First-principles data

When monoclinic LiCu2BP2O10H2 (C2/c, No. 15) is calculated with r2SCAN+U, the Cu quadrupolar coupling constant CQ (absolute value) is 98.4 MHz, the highest Cu NQR frequency is 49.9 MHz, the principal EFG component Vzz at the H site is 3.98 ×10²¹ V/m², the hydrogen electric field gradient (EFG) asymmetry parameter is 0.10, the H quadrupolar coupling constant CQ (absolute value) is 0.275 MHz and the highest H NQR frequency is 0.213 MHz.
When tetragonal FeMoTa (P4/nmm, No. 129) is calculated with r2SCAN meta-GGA, the Mo quadrupolar coupling constant CQ (absolute value) is 0.317 MHz, the highest Mo NQR frequency is 0.095 MHz, the principal EFG component Vzz at the Fe site is -2.26 ×10²¹ V/m² and the iron electric field gradient (EFG) asymmetry parameter is 0.00.
When aluminate sodalite WAl6Sr4O16 (I-43m, No. 217) is calculated with r2SCAN meta-GGA, the Al quadrupolar coupling constant CQ (absolute value) is 5.07 MHz, the highest Al NQR frequency is 1.52 MHz and the principal EFG component Vzz at the W site is 0.00 ×10²¹ V/m².
When ScInSn2Cl8 (P-1) is calculated with r2SCAN+rVV10, the In quadrupolar coupling constant CQ (absolute value) is 84.3 MHz, the highest In NQR frequency is 14.0 MHz, the principal EFG component Vzz at the Sn site is -14.0 ×10²¹ V/m² and the tin electric field gradient (EFG) asymmetry parameter is 0.38.
When orthorhombic In3Hf2Mg (Cmmm, No. 65) is calculated with r2SCAN meta-GGA, the Hf quadrupolar coupling constant CQ (absolute value) is 808 MHz and the highest Hf NQR frequency is 172 MHz.
We ran r2SCAN meta-GGA on tetragonal BiInIr2Nb2 (I-42d, No. 122) and found that its In quadrupolar coupling constant CQ (absolute value) is 18.5 MHz, its highest In NQR frequency is 3.08 MHz, its principal EFG component Vzz at the Bi site is 3.71 ×10²¹ V/m², its bismuth electric field gradient (EFG) asymmetry parameter is 0.00, its Bi quadrupolar coupling constant CQ (absolute value) is 37.9 MHz and its highest Bi NQR frequency is 6.31 MHz.
We ran r2SCAN meta-GGA on Fe4AlGe (Pmc21) and found that its Ge quadrupolar coupling constant CQ (absolute value) is 15.5 MHz and its highest Ge NQR frequency is 2.56 MHz.
We ran r2SCAN meta-GGA on orthorhombic AlGaSrBa (Amm2, No. 38) and found that its Sr quadrupolar coupling constant CQ (absolute value) is 17.0 MHz, its highest Sr NQR frequency is 2.83 MHz, its principal EFG component Vzz at the Ga site is -4.91 ×10²¹ V/m², its gallium electric field gradient (EFG) asymmetry parameter is 0.82, its Ga quadrupolar coupling constant CQ (absolute value) is 20.3 MHz and its highest Ga NQR frequency is 11.2 MHz.
We ran r2SCAN meta-GGA on HfIr4Zn2Ga (P4/mmm) and found that its Ga quadrupolar coupling constant CQ (absolute value) is 0.814 MHz and its highest Ga NQR frequency is 0.407 MHz.
When orthorhombic InLaSr2Se5 (Cmc2_1, No. 36) is calculated with r2SCAN+rVV10, the In quadrupolar coupling constant CQ (absolute value) is 209 MHz and the highest In NQR frequency is 32.9 MHz.
We ran r2SCAN meta-GGA on orthorhombic Pd2NiSb2 (Ibam, No. 72) and found that its Pd quadrupolar coupling constant CQ (absolute value) is 66.6 MHz, its highest Pd NQR frequency is 19.0 MHz, its principal EFG component Vzz at the Sb site is -6.92 ×10²¹ V/m², its antimony electric field gradient (EFG) asymmetry parameter is 0.64, its Sb quadrupolar coupling constant CQ (absolute value) is 90.9 MHz and its highest Sb NQR frequency is 25.5 MHz.
We ran r2SCAN meta-GGA on LiSmS2 (R-3m) and found that its S quadrupolar coupling constant CQ (absolute value) is 0.561 MHz and its highest S NQR frequency is 0.281 MHz.
When orthorhombic CuHf3N (Cmcm, No. 63) is calculated with r2SCAN meta-GGA, the N quadrupolar coupling constant CQ (absolute value) is 0.142 MHz and the highest N NQR frequency is 0.133 MHz.
When trigonal SnInLiF6 (P-31c, No. 163) is calculated with r2SCAN meta-GGA, the In quadrupolar coupling constant CQ (absolute value) is 61.7 MHz, the highest In NQR frequency is 10.3 MHz, the principal EFG component Vzz at the Sn site is -1.84 ×10²¹ V/m², the tin electric field gradient (EFG) asymmetry parameter is 0.00, the principal EFG component Vzz at the F site is 7.37 ×10²¹ V/m² and the fluorine electric field gradient (EFG) asymmetry parameter is 0.57.
We ran r2SCAN meta-GGA on rhombohedral Co3NiAs3S5 (R3, No. 146) and found that its Co quadrupolar coupling constant CQ (absolute value) is 34.9 MHz, its highest Co NQR frequency is 6.91 MHz, its principal EFG component Vzz at the As site is 22.8 ×10²¹ V/m², its arsenic electric field gradient (EFG) asymmetry parameter is 0.36, its As quadrupolar coupling constant CQ (absolute value) is 172 MHz and its highest As NQR frequency is 87.7 MHz.
When triclinic Li2FeVP2O10H2 (P-1, No. 2) is calculated with r2SCAN+U, the H quadrupolar coupling constant CQ (absolute value) is 0.246 MHz, the highest H NQR frequency is 0.188 MHz, the principal EFG component Vzz at the P site is -0.92 ×10²¹ V/m² and the phosphorus electric field gradient (EFG) asymmetry parameter is 0.24.
We ran r2SCAN meta-GGA on rhombohedral Ga2ZnAg4Ca (R-3m, No. 166) and found that its Zn quadrupolar coupling constant CQ (absolute value) is 1.66 MHz, its highest Zn NQR frequency is 0.497 MHz, its principal EFG component Vzz at the Ga site is 6.73 ×10²¹ V/m², its gallium electric field gradient (EFG) asymmetry parameter is 0.00, its Ga quadrupolar coupling constant CQ (absolute value) is 27.8 MHz and its highest Ga NQR frequency is 13.9 MHz.
When cubic TaCrRa2O6 (Fm-3m, No. 225) is calculated with r2SCAN+U, the O quadrupolar coupling constant CQ (absolute value) is 3.25 MHz and the highest O NQR frequency is 0.974 MHz.
When tetragonal Rh4Ni2Hf2B (I4/mmm, No. 139) is calculated with r2SCAN meta-GGA, the B quadrupolar coupling constant CQ (absolute value) is 0.211 MHz and the highest B NQR frequency is 0.105 MHz.
When monoclinic VCs2H4F10 (P2_1/c, No. 14) is calculated with r2SCAN+U, the V quadrupolar coupling constant CQ (absolute value) is 9.20 MHz and the highest V NQR frequency is 1.97 MHz.
We ran r2SCAN meta-GGA on Nb2RuPtSn2 (I-42d) and found that its Ru quadrupolar coupling constant CQ (absolute value) is 12.2 MHz, its highest Ru NQR frequency is 3.67 MHz, its principal EFG component Vzz at the Sn site is -5.07 ×10²¹ V/m² and its tin electric field gradient (EFG) asymmetry parameter is 0.80.
When orthorhombic PaLiNaTe3 (Cmcm, No. 63) is calculated with r2SCAN+rVV10, the Li quadrupolar coupling constant CQ (absolute value) is 0.021 MHz and the highest Li NQR frequency is 0.011 MHz.
When rhombohedral Sc3ZnCa3S8 (R-3m, No. 166) is calculated with r2SCAN meta-GGA, the Zn quadrupolar coupling constant CQ (absolute value) is 0.647 MHz, the highest Zn NQR frequency is 0.194 MHz, the principal EFG component Vzz at the Sc site is 1.30 ×10²¹ V/m², the scandium electric field gradient (EFG) asymmetry parameter is 0.29, the Sc quadrupolar coupling constant CQ (absolute value) is 6.90 MHz and the highest Sc NQR frequency is 1.47 MHz.
When orthorhombic In2Au3Ge (Cmc2_1, No. 36) is calculated with r2SCAN meta-GGA, the Ge quadrupolar coupling constant CQ (absolute value) is 22.6 MHz and the highest Ge NQR frequency is 3.61 MHz.
When Rb2VF5 (P4/mmm) is calculated with r2SCAN+U, the V quadrupolar coupling constant CQ (absolute value) is 8.18 MHz and the highest V NQR frequency is 1.75 MHz.
When monoclinic V2GaBiS6 (P2_1/m, No. 11) is calculated with r2SCAN+rVV10, the Ga quadrupolar coupling constant CQ (absolute value) is 15.3 MHz and the highest Ga NQR frequency is 8.81 MHz.
When hexagonal Sn3Pd2RhY3 (P-62m, No. 189) is calculated with r2SCAN meta-GGA, the Pd quadrupolar coupling constant CQ (absolute value) is 235 MHz, the highest Pd NQR frequency is 70.6 MHz, the principal EFG component Vzz at the Sn site is -4.85 ×10²¹ V/m² and the tin electric field gradient (EFG) asymmetry parameter is 0.07.
We ran r2SCAN meta-GGA on monoclinic InSbO4 (P2_1/c, No. 14) and found that its Sb quadrupolar coupling constant CQ (absolute value) is 86.9 MHz and its highest Sb NQR frequency is 25.5 MHz.
We ran r2SCAN+rVV10 on C36H30Ge2O2 (P-1) and found that its O quadrupolar coupling constant CQ (absolute value) is 17.4 MHz and its highest O NQR frequency is 4.92 MHz.
When triclinic C15H16INORu (P-1, No. 2) is calculated with r2SCAN+rVV10, the Ru quadrupolar coupling constant CQ (absolute value) is 138 MHz, the highest Ru NQR frequency is 39.3 MHz, the principal EFG component Vzz at the O site is -0.68 ×10²¹ V/m², the oxygen electric field gradient (EFG) asymmetry parameter is 0.70, the O quadrupolar coupling constant CQ (absolute value) is 0.423 MHz and the highest O NQR frequency is 0.117 MHz.
When orthorhombic RuMnMg2As2 (Ibam, No. 72) is calculated with r2SCAN meta-GGA, the Mn quadrupolar coupling constant CQ (absolute value) is 24.4 MHz, the highest Mn NQR frequency is 6.68 MHz, the principal EFG component Vzz at the Ru site is 2.79 ×10²¹ V/m², the ruthenium electric field gradient (EFG) asymmetry parameter is 0.17, the Ru quadrupolar coupling constant CQ (absolute value) is 31.0 MHz and the highest Ru NQR frequency is 9.25 MHz.
We ran r2SCAN+U on double perovskite WNiSr2O6 (I4/m, No. 87) and found that its Ni quadrupolar coupling constant CQ (absolute value) is 2.34 MHz, its highest Ni NQR frequency is 1.17 MHz, its principal EFG component Vzz at the W site is 2.41 ×10²¹ V/m² and its tungsten electric field gradient (EFG) asymmetry parameter is 0.08.